Within DFT-r2SCAN, BiPbPt2 (space group P-6m2) is found to have a mean atomic volume of 23 Å3/atom.
K3As (space group P63/mmc) was studied in DFT-HSE06, where its calculated band-gap energy equals 0.7 eV.
MoAlScO6 (space group P312) was studied in r2SCAN+U, where its mass per unit volume equals 4.56 g/cm3 and its energy relative to competing phases equals 85 meV per atom.
Within DFT-PBEsol, Mg3Zn5B (space group P-62m) is found to have a mass per unit volume of 4.99 g/cm3 and a total DOS at the Fermi energy of 0.33 per eV per atom.
Ca2NI (space group P6_3/mmc) was studied in the Wannier-Mott model (on r2SCAN's masses and permittivity), where its Wannier-Mott exciton radius equals 4.7 Å and its excitonic binding energy EB from the Mott–Wannier model equals 0.297 eV.
Cs2Te4O9 (space group R3m) was studied in DFT-r2SCAN, where its mean atomic volume equals 20 Å3/atom.
Within DFT-HSE06, PdHgCl6 (space group R-3c) is found to have a calculated smallest valence-to-conduction band separation at the same k-point of 1.98 eV.
Within r2SCAN+rVV10, SmOCl (space group R-3m) is found to have a mass per unit volume of 5.47 g/cm3 and an energy relative to competing phases of 64 meV per atom.
Within DFT-r2SCAN, MoNb2TiN4 (space group P-6m2) is found to have a formation energy from the elements of -1.2 eV atom⁻¹.
Within r2SCAN+rVV10, SnThTl2Te4 (space group P2/c) is found to have a mass per unit volume of 7.38 g/cm3, an energy relative to competing phases of 2 meV per atom and an energy of cohesion of 3.83 eV atom⁻¹.
Within DFT-r2SCAN, scheelite-type HfGeO4 is found to have a formation energy from the elements of -2.8 eV atom⁻¹.
HfGe (space group Cmcm) (element: Ge) was studied in PBEsol, harmonic, where its PBEsol rms displacement of Ge along one axis at 298 K equals 0.070 Å.
Within DFT-r2SCAN, Li2BaSnS4 (space group I-42m) is found to have a mean atomic volume of 24 Å3/atom.
Ni3Sn-type LaAl3 (space group P63/mmc) was studied in DFT-r2SCAN, where its mass per unit volume equals 4.07 g/cm3, its energy relative to competing phases equals -29 meV per atom, its energy of cohesion equals 4.16 eV atom⁻¹ and its total DOS at the Fermi energy equals 0.34 per eV per atom. In experiments on it, the density is 4.12 g/cm³ (X-ray density).
Within DFT-r2SCAN, MgBi2BaO6 (space group R3) is found to have an effective mass of electrons of 1.02 m0.
In6CdCa (space group Fm-3m) was studied in DFT-r2SCAN, where its solar absorptance of a flat surface equals 12 %, its plasmonic FOM (−Re ε/Im ε) at 633 nm equals 2.54, its reflectance R at λ = 633 nm equals 89 %, its visible light transmission (VLT) at 10 nm film thickness equals 20 % and its reflectance contrast between polarisations at 633 nm equals 0 points.